- 2H-WSe2 in P63/mmc, P on Se's site next to Re on W's site, 2H polytype, at the measured lattice, charge 0, Cs symmetry, local vibrational mode: the 3rd highest of 3: DFT-PBEsol wave number within the harmonic approximation 321 1/cm
- MgO in Fm-3m, B on Mg's site next to B on Mg's site, charge +2: DFT-r2SCAN (remark: such values missed their lab check) mean initial-state O 1s binding energy shift of 2 atoms at 1.5 Å from the defect centre, relative to the pristine crystal 1.95 eV, mean initial-state O 1s binding energy shift of 2 atoms at 2.3 Å from the defect centre, relative to the pristine crystal 2.41 eV, mean initial-state O 1s binding energy shift of 2 atoms at 3.1 Å from the defect centre, relative to the pristine crystal 2.35 eV, mean initial-state O 1s binding energy shift of 2 atoms at 3.9 Å from the defect centre, relative to the pristine crystal 0.66 eV
- hexagonal lanthana, nitrogen–vacancy defect pair (N_O–V_O), charge 0, spin 1/2, on the O site with 6 La at a mean 2.73 Å and the O site with 4 La at a mean 2.39 Å, about Cs symmetry, nucleus: La with 1 N at 2.33 Å and 5 O at 2.33 to 2.84 Å, 4.09 Å from the atom with the most spin, mean of 2 alike: DFT-HSE06 (remark: the isotropic part lacks core polarization) isotropic hyperfine constant a_iso of ¹³⁹La 108 MHz, lanthanum-139 axial hyperfine parameter b (with A∥ = a + 2b) 18.4 MHz
- hydroxylated wurtzite ZnO(10-10), with 3.0 terminal OH, 3.0 bridging OH and 3.0 H2O per nm², etch step *Zn + *OH + HF(g) + HF(g) → *Zn-F + HF(g) + H2O(g) (HF turning OH into H2O, with a second HF as the proton's relay), 1.34 nm² cell: r2SCAN+rVV10 (remark: not checked against measurements) pre-reaction coadsorption energy of the two molecules (negative values indicate binding) -1.19 eV, relative energy of the separated products (separated reactants = 0) -0.34 eV, energy of the adsorbed products relative to the separated reactants -1.71 eV, total desorption energy of the two gaseous products 1.38 eV